DFT results

| crystal | symmetry | case | method | result |
|---|---|---|---|---|
| Pb4SnSe3Te2 | Cm | - | DFT (PBE) | lowest ω_opt(Γ) (< 0 if imaginary) -30.60 cm^-1 |
| GaAl₅Sb₆ (gallium aluminum antimonide) | Pmm2 | - | PBE0 | calculated bandgap energy 2.2 eV |
| In₂PO₅ | P1̄ | biaxially strained by -1.5% in the (001) plane | MACE-MPA-0+D3(BJ) (machine-learned potential) | E(ε) − E(0) 3.770 meV/atom; mean in-plane stress σ_∥ (positive = tensile) -3.192 GPa |
| intermetallic Pt₂CuAl | P4/mmm | uniaxial [001] strain of +1.2% | DFT (PBEsol) | a-axis length 3.926 angstrom; c 3.542 angstrom; density 14.62 g/cc; mean distance to the closest neighbouring atom 2.644 angstrom; minimum first-shell distance around Cu 2.644 angstrom; longest Cu bond length in the first coordination shell 2.776 angstrom |